Simulation summary

Calculations on Ag7Au (C2/m) with GFN1-xTB (tight binding) yield an isotropic shear modulus μ (Hill approximation) of 20.35 GPa, an isotropic Young's modulus in the Voigt–Reuss–Hill (VRH) scheme of 57.52 GPa, a Poisson's ratio (Voigt–Reuss–Hill average) of 0.413, a longitudinal acoustic velocity (polycrystalline average) of 3.634 km/s, a speed of sound (shear waves, polycrystal) of 1.399 km/s and a Debye temperature derived from elastic moduli of 177.0 K.
Calculations on Y2CuAgSe4 (Pm) (+2.4% biaxial strain in the (001) plane) with MACE-MPA-0 (machine-learned potential) yield a strain-induced change in total energy of 8.376 meV per atom and a mean in-plane normal stress in the tension-positive convention of 2.137 GPa.
Calculations on C6H8I4Hg2N2 (P-1) (at 8 GPa) with r2SCAN+D4 yield a mean atomic volume of 13.3 A^3/atom.
Calculations on CuGaSiTe4 (I-4) with MACE-MPA-0 (machine-learned potential) yield a C44 of 24.46 GPa, a Poisson's ratio (Voigt–Reuss–Hill average) of 0.270, a longitudinal acoustic velocity (polycrystalline average) of 3.251 km/s, a speed of sound (shear waves, polycrystal) of 1.826 km/s and a Debye temperature derived from elastic moduli of 194.3 K.
With DD-PBE0, we obtain for hexagonal La2O3 (P-3m1) (+3.6% shear strain between [0001] and [1-100]) a theoretical band-gap energy of 5.67 eV. As measured, unstrained La2O3 (P-3m1) has a band gap of 6.0 eV (indirect, approximate).
With r2SCAN, we obtain for Ru3GaGe2 (P6/mmm) (remark: doubtful: it includes the strain energy of another functional's geometry) an E_f of -0.08 eV atom⁻¹.
With r2SCAN, we obtain for Sc4NiIn3 (P4/mmm) (no spin) a mean atomic volume of 20.7 A^3/atom.
Calculations on L12 TiCo3 (Pm-3m) (-1.5% uniaxial strain along [111]) with PBEsol yield an average Fermi velocity of 2.446 10⁵ m/s.